Computed values

Task: estimate the HSE result for the vacancy–vacancy complex (V_O–V_Hf) in monoclinic HfO2 (charge -1, spin 1/2, on the O site with 3 Hf at a mean 2.08 Å, about C1 symmetry, nucleus: O with 2 Hf at 2.12 to 2.19 Å, with the most spin) (remark: this charge is never the stable one).
Answer: principal ¹⁷O hyperfine value (smallest in size) 83.6 MHz, principal ¹⁷O hyperfine value (middle in size) 84.9 MHz, principal ¹⁷O hyperfine value (largest in size) -303 MHz and core-polarization part of the isotropic ¹⁷O hyperfine coupling 110 MHz

Q: What does HSE give for an aluminum-site vacancy in alpha-Al2O3 (charge -1, spin 1, about C1 symmetry, nucleus: O with 4 Al at 1.85 to 2.08 Å, 2.3 Å from the atom with the most spin, mean of 2 alike)?
A: The principal ¹⁷O hyperfine value (smallest in size) is -4.85 MHz, the principal ¹⁷O hyperfine value (middle in size) is -4.95 MHz, the principal ¹⁷O hyperfine value (largest in size) is -38.2 MHz and the core-polarization part of the isotropic ¹⁷O hyperfine coupling is 9.03 MHz.

Q: What does HSE give for a copper substitutional on silicon in α-quartz SiO2 (charge -2, spin 1/2, about C2 symmetry, nucleus: O with 1 Si at 1.55 Å and 1 Cu at 1.87 Å, 1.87 Å from the atom with the most spin, mean of 2 alike)?
A: The principal ¹⁷O hyperfine value (smallest in size) is -12.7 MHz, the principal ¹⁷O hyperfine value (middle in size) is -13.7 MHz, the principal ¹⁷O hyperfine value (largest in size) is -38.1 MHz and the core-polarization part of the isotropic ¹⁷O hyperfine coupling is 5.96 MHz.

Task: estimate the HSE result for Si on Ga's site next to a vacancy of Zn in InGaZnO4 (P2/m) (Ga and Zn ordered in rows, charge 0, spin 1/2, about C1 symmetry, nucleus: O with 3 In at 2.09 to 2.10 Å, 3.07 Å from the atom with the most spin) (remark: this charge is never the stable one).
Answer: principal ¹⁷O hyperfine value (smallest in size) -2.70 MHz, principal ¹⁷O hyperfine value (middle in size) -2.93 MHz, principal ¹⁷O hyperfine value (largest in size) -18.7 MHz and core-polarization part of the isotropic ¹⁷O hyperfine coupling 4.29 MHz

Q: What does HSE give for a nitrogen interstitial in baddeleyite (ZrO2) (charge -2, spin 1/2, about C1 symmetry, nucleus: O with 3 Zr at 2.04 to 2.15 Å, 2.51 Å from the atom with the most spin) (remark: this charge is never the stable one)?
A: The principal ¹⁷O hyperfine value (smallest in size) is -5.08 MHz, the principal ¹⁷O hyperfine value (middle in size) is -5.31 MHz, the principal ¹⁷O hyperfine value (largest in size) is -27.0 MHz and the core-polarization part of the isotropic ¹⁷O hyperfine coupling is 5.76 MHz.